First-principles data

Task: estimate the transition-state theory on HSE06-D3(BJ)//r2SCAN+rVV10 result for the reaction N-H* + PH3 → N-PH2* + H2 on NH₂/NH-terminated amorphous Si₃N₄ (4.3 NH₂/nm², 4.3 NH/nm²) (cell footprint 1.16 nm², gas pressure set to 10 Pa) (remark: r2SCAN+rVV10 missed its lab check on sticking probabilities; its edge-sharing tetrahedra may be unusually reactive; one patch of a glass that a learned potential made; the slab has a lower form).
Answer: log10[k(250 °C)/s⁻¹] for the adsorbed precursor state reacting -11.3

Q: What does transition-state theory on rev-vdW-DF2//r2SCAN+rVV10 give for the reaction MoOCl4 → MoOCl4* (with its Mo=O added across a bond of the surface's Si, which opens) on dehydrated amorphous SiO₂ with 1.4 free OH groups per nm² and strained, exposed Si atoms (cell footprint 1.45 nm², gas pressure set to 10 Pa) (remark: this method missed its lab check on sticking probabilities; one patch of a glass that a learned potential made; the slab has a lower form; with estimated vibrations)?
A: The log10[k(250 °C)/s⁻¹] for the adsorbed precursor state reacting is 8.4.

Task: estimate the transition-state theory on optB88-vdW//r2SCAN+rVV10 result for the reaction Ru(PhEt)(Et-chd) → Ru(PhEt)* + Et-chd* (Ru(PhEt)(Et-chd) = (1-ethyl-1,4-cyclohexadiene)(ethylbenzene)ruthenium) at a full inhibitor layer of aniline (bound by aniline → C6H6N* + ½ H2; 4.5 per nm²), less one molecule per cell, on clean (100) surface of TiN (cell footprint 1.78 nm², gas pressure set to 10 Pa) (remark: not checked against measurements; a higher saddle may lie on the way; from a constrained structure, not a true saddle; its electronic state is in doubt; with estimated vibrations).
Answer: log10[k(250 °C)/s⁻¹] for the adsorbed precursor state reacting -10.4

Task: estimate the transition-state theory on rev-vdW-DF2//r2SCAN+rVV10 result for the reaction [S]* + Mo(NMe2)4 → NMe2* + [S]Mo(NMe2)3* (Mo(NMe2)4 = tetrakis(dimethylamido)molybdenum) at a full inhibitor layer of butanethiol (bound by BuSH → C4H9* + S* + ½ H2; 2.7 per nm²), less one molecule per cell, on bare tungsten(110) (cell footprint 1.48 nm², gas pressure set to 10 Pa) (remark: not checked against measurements; from a constrained structure, not a true saddle; its electronic state is in doubt; the top may be a constrained point on the way into the layer; with estimated vibrations).
Answer: log10[k(250 °C)/s⁻¹] for the adsorbed precursor state reacting -0.8

Task: estimate the transition-state theory on HSE06-D3(BJ)//r2SCAN+rVV10 result for the reaction O-H* + Hf(NMe2)4 → O-Hf(NMe2)3* + HNMe2 (Hf(NMe2)4 = tetrakis(dimethylamido)hafnium) at a full inhibitor layer of trimethoxy(phenyl)silane (bound by SiPh(OMe)3 + H* → SiC8H11O2* + CH4O; 2.5 per nm²) on amorphous HfO₂ with 6.7 OH/nm² (cell footprint 1.19 nm², gas pressure set to 10 Pa) (remark: not checked against measurements; from a constrained structure, not a true saddle; one patch of a glass that a learned potential made; with estimated vibrations).
Answer: log10[k(250 °C)/s⁻¹] for the adsorbed precursor state reacting -35.8

Q: What does transition-state theory on ωB97M-V//r2SCAN+rVV10 give for the reaction O-H* + Ru(tmm)(CO)3 → O-Ru(CO)3(tmm·H)* (Ru(tmm)(CO)3 = tricarbonyl(trimethylenemethane)ruthenium) at a full inhibitor layer of aniline (bound by aniline + OH* → C6H6N* + H2O; 4.5 per nm²) on amorphous Al₂O₃ with 7.2 OH/nm² (cell footprint 1.11 nm², gas pressure set to 10 Pa) (remark: not checked against measurements; from a constrained structure, not a true saddle; one patch of a glass that a learned potential made; the slab has a lower form; with estimated vibrations)?
A: The log10[k(250 °C)/s⁻¹] for the adsorbed precursor state reacting is -70.3.

Q: What does transition-state theory on rev-vdW-DF2//r2SCAN+rVV10 give for the reaction Si-H* + SiH3Me → Si-SiH2Me* + H2 (SiH3Me = methylsilane) on Si₀.₅Ge₀.₅(100)-(2×1) with the dangling bond of each dimer atom saturated by one H (cell footprint 1.22 nm², gas pressure set to 10 Pa) (remark: this method missed its lab check on sticking probabilities; one random arrangement of the alloy; other bonds change too; with estimated vibrations)?
A: The log10[k(250 °C)/s⁻¹] for the adsorbed precursor state reacting is -7.3.

Q: What does transition-state theory on rev-vdW-DF2//r2SCAN+rVV10 give for the reaction Ru(tmm)(CO)3 → C7H5O3Ru* + H* (by C-H scission; Ru(tmm)(CO)3 = tricarbonyl(trimethylenemethane)ruthenium) at a full inhibitor layer of (dimethylamino)trimethylsilane (bound by SiMe3(NMe2) → SiC5H14N* + ½ H2; 2.0 per nm²) on bare cobalt(0001) (cell footprint 1.47 nm², gas pressure set to 10 Pa) (remark: not checked against measurements; from a constrained structure, not a true saddle; the inhibitors move aside, over an unknown barrier; the top may be a constrained point on the way into the layer; with estimated vibrations)?
A: The log10[k(250 °C)/s⁻¹] for the adsorbed precursor state reacting is 5.2.